First-principles data

Within HSE06@PBE, the (11-20) surface of CdZnTe2 [P3m1] (9.0 Å film) is found to have a theoretical band gap of 2.40 eV.

ordered CdS₀.₆Te₀.₄ [No. 119] was studied in PBE, where its mean electron effective mass equals 0.07 electron masses.